Li2Sn2S3 (C2/m) by r2SCAN shifted to the HSE06 gap => n(589 nm) at 5° from the a axis 3.02, refractive index nb at 589 nm 3.78, refractive index at 589 nm for light polarized nearly perpendicular to the ab plane 3.89
KNpCl6 (No. 163) by r2SCAN+rVV10 shifted to the HSE06 gap => no(589 nm) 1.88, refractive index along the c axis at 589 nm 1.85
K2ReF6 (P-3m1) by r2SCAN shifted to the HSE06 gap => no(589 nm) 1.54, refractive index along the c axis at 589 nm 1.52
ZnSb4(NH3)6S7 (No. 2) by r2SCAN+rVV10 shifted to the HSE06 gap => refractive index at 7° from [001] at a wavelength of 589 nm 2.49, n(589 nm) at 38° from the a axis 2.59, refractive index at 589 nm for light polarized at 49° to b 2.71
NaSn2(AsO4)3 (No. 167) by r2SCAN shifted to the HSE06 gap => no(589 nm) 1.69, refractive index along the c axis at 589 nm 1.71
BaLuCuSe3 (No. 63) by r2SCAN+rVV10 shifted to the HSE06 gap => refractive index along the a axis at 589 nm 2.79, refractive index nb at 589 nm 2.70, refractive index along the c axis at 589 nm 2.78
C11H10N2O3S (No. 2) by r2SCAN+rVV10 shifted to the HSE06 gap => refractive index at 589 nm for light polarized at 34° to b 1.70, n(589 nm) at 32° from the a axis 2.61, refractive index at 38° from [001] at a wavelength of 589 nm 3.00
NaScBr3 (No. 2) by r2SCAN+rVV10 shifted to the HSE06 gap => refractive index at 589 nm for light polarized at 14° to b 1.62, n(589 nm) at 28° from the a axis 1.96, refractive index at 42° from [001] at a wavelength of 589 nm 3.02